DFT results

InZnHf2, (110) surface slab, about 8 Å thick by HSE06 => DOS near EF (about ±0.2 eV) 0.764 states/eV per atom
(100)-oriented Cu8Se surface (I4/mmm, No. 139), 15.6 Å film by HSE06 (remark: doubtful) => DOS near EF (about ±0.2 eV) 0.220 states/eV per atom